Computed values

| formula | space group | method | worst-axis ρ_0λ [×10⁻¹⁶ Ω m²] |
|---|---|---|---|
| Zr2Ti2In3 | Cmmm | DFT-r2SCAN | 50.4 |